Computed values

β-Si3N4(0001) with 6.0 NH2 and 6.0 NH per nm², band of the scissor of NH2 bonded to Si (6 modes per cell) at the reacting site after the step N-MoF5* + NH3 → N-MoF4(NH2)* + HF (earlier: MoF6 binds at N-H and loses F as HF; one surface proton had also moved), 1.5 nm² cell by r2SCAN+rVV10 (remark: such values missed their lab check in r2SCAN+rVV10; the product may have lower forms) => position of the band's lowest-lying mode in the harmonic approximation 1532 cm^-1, highest harmonic normal-mode frequency within the band 1593 cm^-1, ω_harm for an E-field along the surface normal 1561 cm^-1, harmonic vibrational wavenumber for polarisation in the surface plane 1578 cm^-1
(101) facet of SiO2 (α-cristobalite) terminated by NH2 at an areal density of 4.9 nm⁻², band of the rock of CH3 bonded to C (the 2nd highest in wavenumber of 4 such; 3 modes per cell) at the reacting site after the step N-H* + Hf(NEtMe)4 → N-Hf(NEtMe)3* + HNEtMe, 1.6 nm² surface cell by r2SCAN+rVV10 (remark: such values missed their lab check in r2SCAN+rVV10; one of several forms of this termination; the product may have lower forms) => position of the band's lowest-lying mode in the harmonic approximation 1059 cm^-1, highest harmonic normal-mode frequency within the band 1084 cm^-1, ω_harm for an E-field along the surface normal 1061 cm^-1, harmonic vibrational wavenumber for polarisation in the surface plane 1074 cm^-1
H-terminated Si(110) (one H per surface Si atom), band of the Si-H stretch of SiH bonded to three Si (4 modes per cell) at the reacting site after the step Si-H* + MoO2Cl2 → Si-MoO2Cl* + HCl, 1.3 nm² surface cell by r2SCAN+rVV10 (remark: the product may have lower forms) => position of the band's lowest-lying mode in the harmonic approximation 2166 cm^-1, highest harmonic normal-mode frequency within the band 2186 cm^-1, ω_harm for an E-field along the surface normal 2176 cm^-1, harmonic vibrational wavenumber for polarisation in the surface plane 2169 cm^-1
OH/H-terminated Ge(100)-(2×1) (one of each per dimer, all OH on the same side of the dimer row), band of the umbrella of CH3 bonded to N (3 modes per cell) at the reacting site after the step O-H* + Hf(NEtMe)4 → O-Hf(NEtMe)3* + HNEtMe, 1.3 nm² surface cell by r2SCAN+rVV10 (remark: the product may have lower forms) => position of the band's lowest-lying mode in the harmonic approximation 1434 cm^-1, highest harmonic normal-mode frequency within the band 1444 cm^-1
AlN(10-10), with one NH2 on each top Al and one H on each top N, band of the rock of NH2 bonded to Al (6 modes per cell), 0.9 nm² cell by r2SCAN+rVV10 => position of the band's lowest-lying mode in the harmonic approximation 731 cm^-1, highest harmonic normal-mode frequency within the band 761 cm^-1
hydroxyl-covered monoclinic HfO2(001) with 7.6 bridged OH groups per nm², band of the antisymmetric C-H stretch of CH3 bonded to Si (6 modes per cell) at the reacting site after the step O-H* + SiMe3(NMe2) → O-SiMe3* + HNMe2, 1.1 nm² surface cell by r2SCAN+rVV10 (remark: such values missed their lab check in r2SCAN+rVV10; the product may have lower forms) => position of the band's lowest-lying mode in the harmonic approximation 3080 cm^-1, highest harmonic normal-mode frequency within the band 3098 cm^-1, ω_harm for an E-field along the surface normal 3088 cm^-1, harmonic vibrational wavenumber for polarisation in the surface plane 3093 cm^-1
hydroxylated alpha-Al2O3 (0001) carrying 15.3 × 10¹⁴ bridging OH/cm², band of the Al-O stretch of OH bonded to two Al (mixed with the bend of OH bonded to two Al; motion of the slab's own bonds; 5 modes per cell) at the reacting site before the step O-H* + O-HfCl3* → (O)2HfCl2* + HCl (earlier: HfCl4 binds at O-H and loses Cl as HCl), 1.4 nm² surface cell by r2SCAN+rVV10 (remark: such values missed their lab check in r2SCAN+rVV10; less sure, as it couples to atoms that were held) => position of the band's lowest-lying mode in the harmonic approximation 671 cm^-1, highest harmonic normal-mode frequency within the band 711 cm^-1, ω_harm for an E-field along the surface normal 703 cm^-1, harmonic vibrational wavenumber for polarisation in the surface plane 697 cm^-1
GaN(0001), with OH on three in four of the top Ga atoms and H2O on the rest, band of the bend of OH bonded to Ga (the lower in wavenumber of 2 such; 2 modes per cell), 1.0 nm² cell by r2SCAN+rVV10 (remark: the slab has an unscreened polarization field) => position of the band's lowest-lying mode in the harmonic approximation 851 cm^-1, highest harmonic normal-mode frequency within the band 877 cm^-1